compound	space group	method	interband ε2 (3 eV)	interband ε2 (5 eV)
As2 Hf1 Zr2	No. 127	r2SCAN	14	9.9
Au1 Ga2 Nb1	No. 123	r2SCAN	15	14